## SbB4As3O16 in I-4
r²SCAN0 results
total magnetic moment per atom: 0.00 μB per atom

## NdYBI$_2$Br$_6$ in C2
r2SCAN meta-GGA results
remark: 4f moments left out
total magnetic moment per atom: 0.00 μB per atom

## CaSnTeO6 in P312
r²SCAN+rVV10 results
total magnetic moment per atom: 0.00 μB per atom

## FeCoPt2 in I4/mmm
r2SCAN meta-GGA results
total magnetic moment per atom: 1.50 μB per atom